crystal, symmetry, system, theory, remark, result
CsNa2Bi, Pmmn, -, r²SCAN, -, minimum optical phonon frequency ω_min at the Γ point (imaginary modes negative) 36.20 cm^-1
AuNaBaF6, No. 5, -, HSE03, -, volume per atom 17.9 Å³ per atom
Sn2AgCo, No. 164, -, HSE, without LO-TO splitting, highest phonon wavenumber at q = 0 (without LO–TO splitting) 226 cm^-1
W3MoO12, No. 6, "+1.6% equibiaxial strain in (001), other strain components zero", GGA-PBEsol, -, ΔE vs. the undeformed cell 8.394 meV atom⁻¹; average of the two in-plane principal stresses (tension taken as positive) 5.759 GPa
InHgPSe, No. 160, -, HSE, -, formation energy per atom -0.34 eV per atom
L1₁-ordered CuPt, -, +4.5% equibiaxial strain in (11-20), SCAN, -, density of states N(E) averaged over approximately E_F ± 0.2 eV 0.434 states/eV per atom; mean Fermi velocity ⟨v_F⟩ 7.611 10⁵ m/s
TlZr4Sc, No. 65, -, GGA-PBEsol, -, minimum optical phonon frequency ω_min at the Γ point (imaginary modes negative) 80.96 cm^-1
Pt3Pd, Cmmm, -, r²SCAN-L, -, volume per atom 15.5 Å³ per atom
Zn2RuCa, No. 123, -, r²SCAN, -, product of resistivity and electron mean free path in the ab plane 19.83 10⁻¹⁶ Ω m²; ρ_0λ along c 29.22 10⁻¹⁶ Ω m²
Ti2WO6, No. 5, -, HSE, -, magnetic moment per atom 0.22 μB per atom
InAlCu4Sc6, No. 139, -, mBEEF, -, theoretical bandgap energy 0.00 eV
Al2PSb, No. 160, "ε_[0001] = +2.25%, uniaxial", optB88-vdW, -, minimum optical phonon frequency ω_min at the Γ point (imaginary modes negative) 47.13 cm^-1
InPbTe, R-3m, -, r²SCAN+rVV10, without LO-TO splitting, highest phonon wavenumber at q = 0 (without LO–TO splitting) 171 cm^-1
Ag2YSi2, No. 139, -, HISS, -, volume per atom 18.3 Å³ per atom
TiNbVW, F-43m, at 4.5 GPa, LDA, -, density of states N(E) averaged over approximately E_F ± 0.2 eV 1.517 states/eV per atom; mean Fermi velocity ⟨v_F⟩ 4.151 10⁵ m/s
Zn3MgS2Te2, No. 160, -, vdW-DF3-opt1, -, theoretical bandgap energy 0.31 eV